Simulation summary

SrRh2B2N (I4/mmm) by HSE06 hybrid DFT => density of states within about 0.4 eV of the Fermi level 0.164 states/eV per atom
Sc2HfP2 (P4/mbm), Se substituting for P, 1 in 16 by r²SCAN+D3(BJ) => density of states within about 0.4 eV of the Fermi level 0.636 states/eV per atom
FeCo₃Al₂ (#123) by r2SCAN meta-GGA => density of states within about 0.4 eV of the Fermi level 0.273 states/eV per atom, spin polarisation near the Fermi level 20.37 %, largest spin moment on one atom 2.962 μB
YRhAu₂ (#123) by HISS => density of states within about 0.4 eV of the Fermi level 0.144 states/eV per atom
V3Ag2SbS6 (P31m), Cl substituting for S (3-fold site), 1 in 18 by optB88-vdW+U => density of states within about 0.4 eV of the Fermi level 0.530 states/eV per atom
LaYFe₂CGe₂ (#8) by HSEsol => density of states within about 0.4 eV of the Fermi level 0.345 states/eV per atom
Ca₅Zn₃ (#69) by DFT-LDA => density of states within about 0.4 eV of the Fermi level 0.932 states/eV per atom
CdSn₇O₈ (#25), neutral Sn monovacancy (VSn) (site 3 of 4), simulation box of 32 atoms by r²SCAN+rVV10 => density of states within about 0.4 eV of the Fermi level 0.127 states/eV per atom